Computed values

Formula, Space group, Theory, Remark, Result
tetragonal EuC₂, I4/mmm, DFT-r2SCAN, "doubtful: the average over energy may be far from the value at the Fermi level itself, and can even change the other way", mean density of states in a window of roughly ±0.2 eV centred on EF 1.536 states/eV per atom; average Fermi velocity 0.809 10⁵ m/s; spin polarization near EF 93.32 %
B19 NbPt, -, DFT (LDA), -, mean density of states in a window of roughly ±0.2 eV centred on EF 0.815 states/eV per atom; average Fermi velocity 4.249 10⁵ m/s